DFT results

BEEF-vdW run on TaPt3Se6Te2 (P3m1), vanadium incorporated on the Pt sublattice (site 1 of 3), 1 in every 9 substituted (remark: doubtful: it relaxed to a cell whose proportions differ from the given one's by over 8%) finished: mean density of states in a window of roughly ±0.4 eV centred on E_F = 0.452 states/eV per atom, spin polarisation in the vicinity of the Fermi level = 21.03 %, total spin magnetic moment of the cell = 1.32 μ_B, maximum local spin moment = 1.559 μ_B